Crystal; Symmetry; System; Method; Remark; Result
TiN(001)/a-Ta2O5/TiN(001) (+5.2 O/nm²); -; "added C atom (bonded to 1 N at 1.39 Å and 4 Ti at 2.15 to 2.25 Å; in the electrode's outer plane) at C on O's site (in the electrode's outer plane) in a stack"; r²SCAN ΔSCF; "atoms' shifts narrowly missed their lab check; one small model of the interface; includes a wider rearrangement of the stack; atoms move off their sites; the oxide's binding energies are probably too high"; C 1s BE (vs. E_F, calibrated to one measured line) 283.54 eV
hexagonal niobium boride (NbB2); P6/mmm; Si at an interstitial site; PBEsol on r²SCAN geometries; "not checked against measurements; it pushes an atom of B off its site"; dissolution energy of Si, referenced to bulk Si 7.69 eV
clean Si(001)-2×1; -; band of the antisymmetric deformation of GeH3 bonded to Ge (2 modes per cell) at the reacting site after the step GeH4(g) → GeH3* + H* (at neighbouring atoms of two dimers in one row (bare Ge and bare Ge)), 2.4 nm² cell; rev-vdW-DF2; "not checked against measurements; the product may have lower forms"; IR intensity per cell with the field normal to the surface 0.9 km/mol
hydroxylated α-Al2O3(0001), with 5.1 terminal OH and 5.1 bridging OH per nm²; -; recoil ejection of Al(OH) from the surface, single trajectory, recoil energy 14.98 eV, whole Al(OH) group kicked along the outward surface normal, 3 Al–O bonds to the surface, group's Al atom 2.31 Å below the topmost atom, 1.37 nm² cell, 0 K; r²SCAN molecular dynamics; -; "net restoring force F acting on the recoiling Al(OH) at 6.62 fs 6.56 eV/Å; net restoring force F acting on the recoiling Al(OH) at 13.56 fs 8.20 eV/Å; net restoring force F acting on the recoiling Al(OH) at 23.37 fs 7.58 eV/Å; net restoring force F acting on the recoiling Al(OH) at 35.37 fs 2.56 eV/Å; net restoring force F acting on the recoiling Al(OH) at 54.87 fs 1.65 eV/Å; net restoring force F acting on the recoiling Al(OH) at 80.32 fs 0.26 eV/Å"